Computed values

compound & space group & functional & result \\
\hline
Sr$_{2}$Zn$_{3}$F$_{10}$ & #12 & r2SCAN & electron density of states mass 0.51 m_e; effective density of conduction states at 300 K 9.2e+18 per cm³; distance to the next conduction band 2.22 eV; hole mass 12 m_e; hole density of states mass 20 m_e; effective density of valence states at 300 K 2.2e+21 per cm³ \\
ordered CaI$_{1.5}$Br$_{0.5}$ & #164 & r2SCAN+rVV10 & electron density of states mass 2.1 m_e; effective density of conduction states at 300 K 7.9e+19 per cm³; distance to the next conduction band 0.00 eV; hole mass 1.1 m_e; hole density of states mass 1.5 m_e; effective density of valence states at 300 K 4.8e+19 per cm³ \\
C$_{12}$H$_{16}$K$_{2}$N$_{12}$O$_{16}$Zn & #12 & r2SCAN+rVV10 & electron density of states mass 4.3 m_e; effective density of conduction states at 300 K 2.2e+20 per cm³; distance to the next conduction band 0.04 eV; hole mass 13 m_e; hole density of states mass 11 m_e; effective density of valence states at 300 K 9.3e+20 per cm³ \\
TlHgCrF6 & P312 & r2SCAN+U & electron density of states mass 1.0 m_e; effective density of conduction states at 300 K 2.6e+19 per cm³; distance to the next conduction band of its spin 0.28 eV; hole mass 9.7 m_e; hole density of states mass 10 m_e; effective density of valence states at 300 K 7.9e+20 per cm³ \\
cesium yttrium uranium sulfide (Cs2Y2US6) & #12 & r2SCAN+rVV10 & electron density of states mass 12 m_e; effective density of conduction states at 300 K 1.1e+21 per cm³; distance to the next conduction band of its spin 0.18 eV; hole density of states mass 18 m_e; effective density of valence states at 300 K 1.9e+21 per cm³; distance to the next valence band of its spin 0.01 eV \\
Mn$_{6}$OF$_{11}$ & #5 & r2SCAN+U & electron density of states mass 2.1 m_e; effective density of conduction states at 300 K 7.4e+19 per cm³; distance to the next conduction band of its spin 4.02 eV; distance to the conduction bottom of the other spin 2.88 eV; hole mass 5.6 m_e; hole density of states mass 3.2 m_e \\
ZrHSI & #160 & r2SCAN+rVV10 & electron density of states mass 5.8 m_e; effective density of conduction states at 300 K 3.5e+20 per cm³; distance to the next conduction band 0.39 eV; hole mass 1.1 m_e; hole density of states mass 3.1 m_e; effective density of valence states at 300 K 1.4e+20 per cm³ \\
CmZnSbO & #129 & r2SCAN & electron density of states mass 0.34 m_e; effective density of conduction states at 300 K 5.1e+18 per cm³; distance to the next conduction band of its spin 0.81 eV; hole mass 0.31 m_e; hole density of states mass 2.4 m_e; effective density of valence states at 300 K 9.6e+19 per cm³ \\
Na$_{2}$PmHoSe$_{4}$ & #10 & r2SCAN+rVV10 & electron density of states mass 0.92 m_e; effective density of conduction states at 300 K 2.2e+19 per cm³; distance to the next conduction band 0.03 eV; hole mass 0.84 m_e; hole density of states mass 1.5 m_e; effective density of valence states at 300 K 4.8e+19 per cm³ \\
Rb$_{2}$CaCdP$_{2}$ & #72 & r2SCAN+rVV10 & electron density of states mass 0.23 m_e; effective density of conduction states at 300 K 2.8e+18 per cm³; distance to the next conduction band 0.23 eV; hole mass 1.4 m_e; hole density of states mass 2.7 m_e; effective density of valence states at 300 K 1.1e+20 per cm³ \\
Ba$_{3}$MnGe$_{2}$O$_{8}$ & #164 & r2SCAN+U & electron density of states mass 0.39 m_e; effective density of conduction states at 300 K 6.1e+18 per cm³; distance to the next conduction band of its spin 1.03 eV; hole mass 3.3 m_e; hole density of states mass 7.7 m_e; effective density of valence states at 300 K 5.4e+20 per cm³ \\
Rb$_{2}$CuSbCl$_{6}$ & #225 & r2SCAN+rVV10 & electron density of states mass 0.95 m_e; effective density of conduction states at 300 K 2.3e+19 per cm³; distance to the next conduction band 1.96 eV; hole mass 0.43 m_e; hole density of states mass 1.1 m_e; effective density of valence states at 300 K 3.1e+19 per cm³ \\
Cs$_{2}$LiRhCl$_{6}$ & #164 & r2SCAN+rVV10 & electron density of states mass 7.1 m_e; effective density of conduction states at 300 K 4.8e+20 per cm³; distance to the next conduction band 0.14 eV; hole mass 4.8 m_e; hole density of states mass 8.8 m_e; effective density of valence states at 300 K 6.5e+20 per cm³ \\
MgCdGe2P4 & I-4 & r2SCAN & electron density of states mass 1.4 m_e; effective density of conduction states at 300 K 4.2e+19 per cm³; distance to the next conduction band 0.00 eV; hole mass 0.50 m_e; hole density of states mass 0.53 m_e; effective density of valence states at 300 K 9.7e+18 per cm³ \\
Ca$_{4}$HgBr$_{8}$ & #12 & r2SCAN+rVV10 & electron density of states mass 1.5 m_e; effective density of conduction states at 300 K 4.4e+19 per cm³; distance to the next conduction band 0.08 eV; hole mass 2.9 m_e; hole density of states mass 6.6 m_e; effective density of valence states at 300 K 4.2e+20 per cm³ \\
SrAl$_{4}$Sb$_{2}$O$_{12}$ & #87 & r2SCAN & electron density of states mass 0.44 m_e; effective density of conduction states at 300 K 7.4e+18 per cm³; distance to the next conduction band 1.16 eV; hole mass 2.0 m_e; hole density of states mass 1.9 m_e; effective density of valence states at 300 K 6.4e+19 per cm³ \\